Calculated properties

When Cu2Ag3 (space group C2/m) is calculated with DFT-r2SCAN, the unscreened free-carrier plasma energy ħω_p is 8.36 eV, the lowest bare plasma energy over all polarisations is 8.29 eV, the localised surface plasmon Q factor (−ε<sub>1</sub>/ε<sub>2</sub>) for 633 nm light is 3.9, the solar-weighted absorptance of an optically thick sample is 15 %, the visible light transmission (VLT) through a 10 nm film is 51 % and the hyperbolic bandwidth is 0.00 eV.

We ran DFT-r2SCAN on Mg7Zr2 (space group P-31m) and found that its unscreened free-carrier plasma energy ħω_p is 2.65 eV, its energy of the lowest plasmon mode is 12.36 eV, its localised surface plasmon Q factor (−ε<sub>1</sub>/ε<sub>2</sub>) for 633 nm light is 0.44, its solar-weighted absorptance of an optically thick sample is 32 %, its visible light transmission (VLT) through a 10 nm film is 16 % and its hyperbolic bandwidth is 0.00 eV.

We ran DFT-r2SCAN on La<sub>3</sub>Ni<sub>2</sub>Rh<sub>7</sub> (space group R-3m) and found that its unscreened free-carrier plasma energy ħω_p is 3.11 eV, its lowest bare plasma energy over all polarisations is 2.64 eV, its energy of the lowest plasmon mode is 10.32 eV, its localised surface plasmon Q factor (−ε<sub>1</sub>/ε<sub>2</sub>) for 633 nm light is 0.33, its solar-weighted absorptance of an optically thick sample is 35 % and its visible light transmission (VLT) through a 10 nm film is 19 %.

We ran DFT-r2SCAN on Ni<sub>3</sub>As (space group Cmcm) and found that its unscreened free-carrier plasma energy ħω_p is 3.58 eV, its lowest bare plasma energy over all polarisations is 3.08 eV, its energy of the lowest plasmon mode is 18.44 eV, its localised surface plasmon Q factor (−ε<sub>1</sub>/ε<sub>2</sub>) for 633 nm light is 0.31, its solar-weighted absorptance of an optically thick sample is 37 % and its visible light transmission (VLT) through a 10 nm film is 26 %.

When Pd<sub>2</sub>PtCu<sub>2</sub>Au<sub>2</sub> (space group C2/m) is calculated with DFT-r2SCAN, the unscreened free-carrier plasma energy ħω_p is 4.25 eV, the lowest bare plasma energy over all polarisations is 4.14 eV, the localised surface plasmon Q factor (−ε<sub>1</sub>/ε<sub>2</sub>) for 633 nm light is 0.59, the solar-weighted absorptance of an optically thick sample is 32 %, the visible light transmission (VLT) through a 10 nm film is 26 % and the hyperbolic bandwidth is 0.00 eV.

When Zr<sub>2</sub>Ag<sub>3</sub>In<sub>3</sub> (space group Pmmm) is calculated with DFT-r2SCAN, the unscreened free-carrier plasma energy ħω_p is 3.66 eV, the lowest bare plasma energy over all polarisations is 3.31 eV, the energy of the lowest plasmon mode is 12.16 eV, the solar-weighted absorptance of an optically thick sample is 47 %, the visible light transmission (VLT) through a 10 nm film is 32 % and the hyperbolic bandwidth is 0.00 eV.

When Sc<sub>3</sub>MgIr<sub>8</sub> (space group P3m1) is calculated with DFT-r2SCAN, the unscreened free-carrier plasma energy ħω_p is 2.36 eV, the lowest bare plasma energy over all polarisations is 2.25 eV, the solar-weighted absorptance of an optically thick sample is 36 %, the visible light transmission (VLT) through a 10 nm film is 12 %, the hyperbolic bandwidth is 0.00 eV and the average interband dielectric loss factor ε″ over the 800–2500 nm band is 57.

When Mg<sub>3</sub>Pd<sub>12</sub>Al (space group P4/mmm) is calculated with DFT-r2SCAN, the unscreened free-carrier plasma energy ħω_p is 4.80 eV, the lowest bare plasma energy over all polarisations is 4.63 eV, the localised surface plasmon Q factor (−ε<sub>1</sub>/ε<sub>2</sub>) for 633 nm light is 0.28, the solar-weighted absorptance of an optically thick sample is 33 %, the visible light transmission (VLT) through a 10 nm film is 24 % and the hyperbolic bandwidth is 0.00 eV.

We ran DFT-r2SCAN on MgPdAu<sub>4</sub> (space group C2/m) and found that its unscreened free-carrier plasma energy ħω_p is 6.73 eV, its lowest bare plasma energy over all polarisations is 6.56 eV, its localised surface plasmon Q factor (−ε<sub>1</sub>/ε<sub>2</sub>) for 633 nm light is 0.76, its solar-weighted absorptance of an optically thick sample is 30 %, its visible light transmission (VLT) through a 10 nm film is 36 % and its hyperbolic bandwidth is 0.00 eV.

When BiPt<sub>2</sub>Te<sub>2</sub> (space group P6<sub>3</sub>/mmc) is calculated with r2SCAN+rVV10, the unscreened free-carrier plasma energy ħω_p is 4.15 eV, the lowest bare plasma energy over all polarisations is 3.83 eV, the energy of the lowest plasmon mode is 18.42 eV, the localised surface plasmon Q factor (−ε<sub>1</sub>/ε<sub>2</sub>) for 633 nm light is 0.18, the solar-weighted absorptance of an optically thick sample is 36 % and the visible light transmission (VLT) through a 10 nm film is 24 %.

We ran DFT-r2SCAN on Ti<sub>2</sub>MoAl (space group P4/mmm) and found that its unscreened free-carrier plasma energy ħω_p is 4.14 eV, its lowest bare plasma energy over all polarisations is 3.47 eV, its energy of the lowest plasmon mode is 18.60 eV, its solar-weighted absorptance of an optically thick sample is 43 %, its visible light transmission (VLT) through a 10 nm film is 16 % and its hyperbolic bandwidth is 0.00 eV.

We ran DFT-r2SCAN on LaNiCuSn<sub>2</sub> (space group P4/nmm) and found that its unscreened free-carrier plasma energy ħω_p is 4.32 eV, its lowest bare plasma energy over all polarisations is 3.36 eV, its energy of the lowest plasmon mode is 13.02 eV, its localised surface plasmon Q factor (−ε<sub>1</sub>/ε<sub>2</sub>) for 633 nm light is 0.27, its solar-weighted absorptance of an optically thick sample is 42 % and its visible light transmission (VLT) through a 10 nm film is 33 %.

When Sc5Ni2PtIn2 (space group P4/mbm) is calculated with DFT-r2SCAN, the unscreened free-carrier plasma energy ħω_p is 2.94 eV, the lowest bare plasma energy over all polarisations is 2.66 eV, the energy of the lowest plasmon mode is 12.68 eV, the localised surface plasmon Q factor (−ε<sub>1</sub>/ε<sub>2</sub>) for 633 nm light is 0.04, the solar-weighted absorptance of an optically thick sample is 42 % and the visible light transmission (VLT) through a 10 nm film is 28 %.

We ran DFT-r2SCAN on Y<sub>3</sub>Mg<sub>3</sub>Ir<sub>2</sub>Cu (space group P-62m) and found that its unscreened free-carrier plasma energy ħω_p is 3.31 eV, its lowest bare plasma energy over all polarisations is 2.72 eV, its energy of the lowest plasmon mode is 13.09 eV, its localised surface plasmon Q factor (−ε<sub>1</sub>/ε<sub>2</sub>) for 633 nm light is 0.34, its solar-weighted absorptance of an optically thick sample is 37 % and its visible light transmission (VLT) through a 10 nm film is 23 %.

We ran DFT-r2SCAN on Zr<sub>6</sub>PtAs<sub>2</sub> (space group P-62m) and found that its unscreened free-carrier plasma energy ħω_p is 3.24 eV, its lowest bare plasma energy over all polarisations is 2.25 eV, its energy of the lowest plasmon mode is 17.91 eV, its localised surface plasmon Q factor (−ε<sub>1</sub>/ε<sub>2</sub>) for 633 nm light is 0.07, its solar-weighted absorptance of an optically thick sample is 42 % and its visible light transmission (VLT) through a 10 nm film is 21 %.

We ran DFT-r2SCAN on Ca<sub>7</sub>Pt<sub>2</sub>Ag<sub>2</sub> (space group Imm2) and found that its unscreened free-carrier plasma energy ħω_p is 3.16 eV, its lowest bare plasma energy over all polarisations is 3.09 eV, its energy of the lowest plasmon mode is 9.53 eV, its localised surface plasmon Q factor (−ε<sub>1</sub>/ε<sub>2</sub>) for 633 nm light is 1.3, its solar-weighted absorptance of an optically thick sample is 36 % and its visible light transmission (VLT) through a 10 nm film is 52 %.

When Ca<sub>2</sub>Ir<sub>2</sub>Ga (space group C2/c) is calculated with DFT-r2SCAN, the unscreened free-carrier plasma energy ħω_p is 2.69 eV, the lowest bare plasma energy over all polarisations is 2.38 eV, the energy of the lowest plasmon mode is 11.83 eV, the solar-weighted absorptance of an optically thick sample is 52 %, the visible light transmission (VLT) through a 10 nm film is 30 % and the hyperbolic bandwidth is 0.00 eV.

We ran DFT-r2SCAN on BaInGe (space group P63/mmc) and found that its unscreened free-carrier plasma energy ħω_p is 2.50 eV, its lowest bare plasma energy over all polarisations is 2.32 eV, its energy of the lowest plasmon mode is 10.83 eV, its solar-weighted absorptance of an optically thick sample is 55 %, its visible light transmission (VLT) through a 10 nm film is 26 % and its hyperbolic bandwidth is 0.00 eV.

When Sr<sub>2</sub>Sc<sub>2</sub>Bi<sub>2</sub>P (space group I4/mmm) is calculated with r2SCAN+rVV10, the unscreened free-carrier plasma energy ħω_p is 2.15 eV, the lowest bare plasma energy over all polarisations is 0.99 eV, the energy of the lowest plasmon mode is 13.07 eV, the solar-weighted absorptance of an optically thick sample is 62 %, the visible light transmission (VLT) through a 10 nm film is 36 % and the hyperbolic bandwidth is 0.00 eV.

We ran DFT-r2SCAN on Mg2ZnGa3 (space group Cm) and found that its unscreened free-carrier plasma energy ħω_p is 5.66 eV, its lowest bare plasma energy over all polarisations is 4.82 eV, its energy of the lowest plasmon mode is 13.39 eV, its localised surface plasmon Q factor (−ε<sub>1</sub>/ε<sub>2</sub>) for 633 nm light is 0.07, its solar-weighted absorptance of an optically thick sample is 34 % and its visible light transmission (VLT) through a 10 nm film is 7 %.

We ran DFT-r2SCAN on Ag<sub>2</sub>Au<sub>4</sub>Sn (space group Cmmm) and found that its unscreened free-carrier plasma energy ħω_p is 6.62 eV, its lowest bare plasma energy over all polarisations is 6.55 eV, its localised surface plasmon Q factor (−ε<sub>1</sub>/ε<sub>2</sub>) for 633 nm light is 1.4, its solar-weighted absorptance of an optically thick sample is 23 %, its visible light transmission (VLT) through a 10 nm film is 32 % and its hyperbolic bandwidth is 0.00 eV.

We ran DFT-r2SCAN on Ba<sub>2</sub>Hg<sub>3</sub>Sn (space group Cm) and found that its unscreened free-carrier plasma energy ħω_p is 2.39 eV, its lowest bare plasma energy over all polarisations is 1.81 eV, its energy of the lowest plasmon mode is 8.68 eV, its localised surface plasmon Q factor (−ε<sub>1</sub>/ε<sub>2</sub>) for 633 nm light is 0.08, its solar-weighted absorptance of an optically thick sample is 46 % and its visible light transmission (VLT) through a 10 nm film is 26 %.

When CuAu<sub>3</sub>Zn<sub>2</sub> (space group Cmmm) is calculated with DFT-r2SCAN, the unscreened free-carrier plasma energy ħω_p is 8.79 eV, the lowest bare plasma energy over all polarisations is 8.65 eV, the localised surface plasmon Q factor (−ε<sub>1</sub>/ε<sub>2</sub>) for 633 nm light is 4.6, the solar-weighted absorptance of an optically thick sample is 17 %, the visible light transmission (VLT) through a 10 nm film is 50 % and the hyperbolic bandwidth is 0.00 eV.

When Ca<sub>4</sub>NiSn<sub>8</sub> (space group Pmm2) is calculated with DFT-r2SCAN, the unscreened free-carrier plasma energy ħω_p is 4.20 eV, the lowest bare plasma energy over all polarisations is 2.69 eV, the energy of the lowest plasmon mode is 12.99 eV, the localised surface plasmon Q factor (−ε<sub>1</sub>/ε<sub>2</sub>) for 633 nm light is 0.96, the solar-weighted absorptance of an optically thick sample is 30 % and the visible light transmission (VLT) through a 10 nm film is 33 %.

When Pd<sub>5</sub>AgAl<sub>6</sub> (space group P2/m) is calculated with DFT-r2SCAN, the unscreened free-carrier plasma energy ħω_p is 7.53 eV, the lowest bare plasma energy over all polarisations is 7.31 eV, the energy of the lowest plasmon mode is 2.17 eV, the width of the transparency window above the plasmon is 0.00 eV, the localised surface plasmon Q factor (−ε<sub>1</sub>/ε<sub>2</sub>) for 633 nm light is 3.5 and the solar-weighted absorptance of an optically thick sample is 27 %.

When BaPdAgSn<sub>2</sub> (space group I-4m2) is calculated with DFT-r2SCAN, the unscreened free-carrier plasma energy ħω_p is 4.80 eV, the lowest bare plasma energy over all polarisations is 4.49 eV, the energy of the lowest plasmon mode is 10.38 eV, the localised surface plasmon Q factor (−ε<sub>1</sub>/ε<sub>2</sub>) for 633 nm light is 0.21, the solar-weighted absorptance of an optically thick sample is 45 % and the visible light transmission (VLT) through a 10 nm film is 42 %.

We ran DFT-r2SCAN on Ti<sub>5</sub>NbNi<sub>4</sub> (space group P4/mmm) and found that its unscreened free-carrier plasma energy ħω_p is 3.72 eV, its lowest bare plasma energy over all polarisations is 2.37 eV, its energy of the lowest plasmon mode is 16.19 eV, its localised surface plasmon Q factor (−ε<sub>1</sub>/ε<sub>2</sub>) for 633 nm light is 0.12, its solar-weighted absorptance of an optically thick sample is 39 % and its visible light transmission (VLT) through a 10 nm film is 28 %.

When HfZnAl (space group P6<sub>3</sub>/mmc) is calculated with DFT-r2SCAN, the unscreened free-carrier plasma energy ħω_p is 4.45 eV, the lowest bare plasma energy over all polarisations is 3.26 eV, the energy of the lowest plasmon mode is 16.40 eV, the solar-weighted absorptance of an optically thick sample is 48 %, the visible light transmission (VLT) through a 10 nm film is 26 % and the hyperbolic bandwidth is 0.00 eV.

When Hf<sub>2</sub>BBi (space group R-3m) is calculated with DFT-r2SCAN, the unscreened free-carrier plasma energy ħω_p is 4.98 eV, the lowest bare plasma energy over all polarisations is 3.35 eV, the energy of the lowest plasmon mode is 17.88 eV, the localised surface plasmon Q factor (−ε<sub>1</sub>/ε<sub>2</sub>) for 633 nm light is 0.12, the solar-weighted absorptance of an optically thick sample is 43 % and the visible light transmission (VLT) through a 10 nm film is 25 %.

We ran DFT-r2SCAN on NiCu<sub>6</sub> (space group R-3m) and found that its unscreened free-carrier plasma energy ħω_p is 6.88 eV, its lowest bare plasma energy over all polarisations is 6.61 eV, its localised surface plasmon Q factor (−ε<sub>1</sub>/ε<sub>2</sub>) for 633 nm light is 0.98, its solar-weighted absorptance of an optically thick sample is 26 %, its visible light transmission (VLT) through a 10 nm film is 30 % and its hyperbolic bandwidth is 0.00 eV.

We ran DFT-r2SCAN on Sc<sub>4</sub>NS (space group C2/m) and found that its unscreened free-carrier plasma energy ħω_p is 1.63 eV, its lowest bare plasma energy over all polarisations is 0.64 eV, its energy of the lowest plasmon mode is 14.24 eV, its localised surface plasmon Q factor (−ε<sub>1</sub>/ε<sub>2</sub>) for 633 nm light is 0.13, its solar-weighted absorptance of an optically thick sample is 50 % and its visible light transmission (VLT) through a 10 nm film is 39 %.

We ran DFT-r2SCAN on MoNiPt<sub>2</sub> (space group Pmmn) and found that its unscreened free-carrier plasma energy ħω_p is 3.75 eV, its lowest bare plasma energy over all polarisations is 2.36 eV, its solar-weighted absorptance of an optically thick sample is 35 %, its visible light transmission (VLT) through a 10 nm film is 8 %, its hyperbolic bandwidth is 0.00 eV and its average interband dielectric loss factor ε″ over the 800–2500 nm band is 49.